| Crystal | Space group | System | Method | Result |
|---|---|---|---|---|
| Al3ScInN5 | R3m, no. 160 | uniaxially strained by +2.4% along [0001] | HSE12 | calculated direct gap E_g,dir 2.911 eV; energy difference ΔE with respect to the unstrained lattice 7.581 meV atom⁻¹; uniaxial normal stress (compression negative) 8.398 GPa |
| SrAg6F8 | R-3 | -1.5% uniaxial strain along [1-100] | HSE06 | calculated direct gap E_g,dir 2.436 eV |
| aluminium tetraoxycarbide | Cmc2_1, no. 36 | uniaxially strained by +0.75% along [001] | HSE06 | calculated direct gap E_g,dir 5.267 eV; energy difference ΔE with respect to the unstrained lattice 0.365 meV atom⁻¹; uniaxial normal stress (compression negative) 1.264 GPa |
| NOCl | P21/c | at 6 GPa | HSE12 | calculated direct gap E_g,dir 2.913 eV |